Calculated properties

When PtCoFe6 (R-3m) is calculated with DFT (r2SCAN), the mean atoms-in-molecules (AIM) basin volume for Fe is 11.1 Å3, the mean atoms-in-molecules (AIM) basin volume for Co is 12.3 Å3 and the mean atoms-in-molecules (AIM) basin volume for Pt is 18.9 Å3. We ran r2SCAN+rVV10 on Au3Se5 (P1) and found that its mean atoms-in-molecules (AIM) basin volume for Au is 23.3 Å3 and its mean atoms-in-molecules (AIM) basin volume for Se is 26.3 Å3. When LaLiGeO4 (Pbcn) is calculated with DFT (r2SCAN), the mean atoms-in-molecules (AIM) basin volume for Li is 3.1 Å3, the mean atoms-in-molecules (AIM) basin volume for La is 17.9 Å3, the mean atoms-in-molecules (AIM) basin volume for Ge is 7.5 Å3 and the mean atoms-in-molecules (AIM) basin volume for O is 14.4 Å3. We ran DFT (r2SCAN) on In7Ba (P4/mmm) and found that its mean atoms-in-molecules (AIM) basin volume for Ba is 30.9 Å3 and its mean atoms-in-molecules (AIM) basin volume for In is 29.6 Å3. When CrDyB4 (Pbam) is calculated with DFT (r2SCAN), the mean atoms-in-molecules (AIM) basin volume for Dy is 13.4 Å3, the mean atoms-in-molecules (AIM) basin volume for Cr is 9.4 Å3 and the mean atoms-in-molecules (AIM) basin volume for B is 9.0 Å3. When Hf3Mn (Immm) is calculated with DFT (r2SCAN), the mean atoms-in-molecules (AIM) basin volume for Hf is 18.5 Å3 and the mean atoms-in-molecules (AIM) basin volume for Mn is 20.5 Å3. We ran r2SCAN+U on NiRa2PoO6 (R-3m) and found that its mean atoms-in-molecules (AIM) basin volume for Ra is 25.8 Å3, its mean atoms-in-molecules (AIM) basin volume for Ni is 8.9 Å3, its mean atoms-in-molecules (AIM) basin volume for Po is 11.4 Å3 and its mean atoms-in-molecules (AIM) basin volume for O is 13.7 Å3. When Au4BaGe3 (P4/mmm) is calculated with DFT (r2SCAN), the mean atoms-in-molecules (AIM) basin volume for Ba is 24.7 Å3, the mean atoms-in-molecules (AIM) basin volume for Au is 23.5 Å3 and the mean atoms-in-molecules (AIM) basin volume for Ge is 18.1 Å3. When ZrAuKTe3 (P21/m) is calculated with r2SCAN+rVV10, the mean atoms-in-molecules (AIM) basin volume for K is 21.4 Å3, the mean atoms-in-molecules (AIM) basin volume for Au is 24.2 Å3, the mean atoms-in-molecules (AIM) basin volume for Zr is 14.8 Å3 and the mean atoms-in-molecules (AIM) basin volume for Te is 40.1 Å3. We ran r2SCAN+rVV10 on CBrF3 (P21/c) and found that its mean atoms-in-molecules (AIM) basin volume for C is 3.2 Å3, its mean atoms-in-molecules (AIM) basin volume for Br is 35.5 Å3 and its mean atoms-in-molecules (AIM) basin volume for F is 14.9 Å3. When VAgP2Se6 (P1) is calculated with r2SCAN+rVV10, the mean atoms-in-molecules (AIM) basin volume for Ag is 19.4 Å3, the mean atoms-in-molecules (AIM) basin volume for V is 11.0 Å3, the mean atoms-in-molecules (AIM) basin volume for P is 14.7 Å3 and the mean atoms-in-molecules (AIM) basin volume for Se is 29.1 Å3. We ran DFT (r2SCAN) on SnPdRu2Sc4 (R-3m) and found that its mean atoms-in-molecules (AIM) basin volume for Sc is 10.7 Å3, its mean atoms-in-molecules (AIM) basin volume for Ru is 25.7 Å3, its mean atoms-in-molecules (AIM) basin volume for Pd is 23.5 Å3 and its mean atoms-in-molecules (AIM) basin volume for Sn is 26.4 Å3.